Computed values

compound & theory & remark & total energy with respect to the MoSi2 structure type [meV/atom] \\
\hline
hexagonal tungsten disilicide & LAK & doubtful: it includes the strain energy of another functional's geometry & 74.01 \\